Simulation summary

- rock-salt ZrN, (001) face, t_film = 9.2 Å: MACE-MPA-0 (machine-learned potential) specific surface energy 1.4 J m-2
- Ti2InC (space group P63/mmc), (11-20) surface, 7.8 Å film: PBEsol specific surface energy 2.5 J m-2
- tetragonal NbP (space group I4₁md), (110) face, t_film = 7.0 Å: r²SCAN specific surface energy 2.3 J m-2
- rock-salt CaS, (110) face, t_film = 10.0 Å: PET-OMAD-S (machine-learned potential) specific surface energy 1.0 J m-2